crystal  space group  system  method  result
Nb₂NiGe₂  C2/m  (100) surface, thickness t = 4.3 Å  r2SCAN  computed bandgap 0.00 eV
BaScCuTe₃  P2₁/m  (010) surface, thickness t = 8.5 Å  r2SCAN  electron affinity (EA) 3.26 eV
Hf₃Ta₂C₅  C2/m  neutral antisite hafnium on the tantalum sublattice (Hf_Ta), 30-atom supercell, elemental reference states  PET-MAD-S 1.6 (machine-learned potential)  E_form -0.81 eV
TaW₄S₉Te  R3m  neutral tungsten vacancy (V_W) (site 2 of 4), 45 atoms/cell  r2SCAN+rVV10  D(E) averaged from about 0.4 eV below to about 0.4 eV above E_F 0.225 states/eV per atom